First-principles data

r2SCAN run on V_O–F complex near the o-Hf₀.₅Zr₀.₅O₂(100)/a-SiO₂ interface, 1.8 Å from interface 1, on the orthorhombic Hf₀.₅Zr₀.₅O₂ side (remark: one site in one model; the defect moves or rebonds away from this site; not checked against measurements) finished: binding energy (positive if bound) relative to interstitial F 3.5 Å into the orthorhombic Hf0.5Zr0.5O2 (Fermi level at the VBM of orthorhombic Hf0.5Zr0.5O2) = 1.41 eV, binding energy (positive if bound) relative to interstitial F 3.5 Å into the orthorhombic Hf0.5Zr0.5O2 (Fermi level at mid-gap of orthorhombic Hf0.5Zr0.5O2) = 1.41 eV